Within DFT-HSE06, a H–F defect pair (H_{i}–F_{i}) in monoclinic ZrO2 (P21/c, No. 14) (charge -1, spin 1/2, about C1 symmetry, nucleus: Zr with 7 O at 2.05 to 2.28 Å, 5.74 Å from the atom with the most spin) (remark: hardly checked against measurements for such a metal; this charge is never the stable one; the orbital term is left out, and may be large; the isotropic part lacks core polarization) is found to have an axial ⁹¹Zr hyperfine coupling b (A∥ = a + 2b) of 0.31 MHz.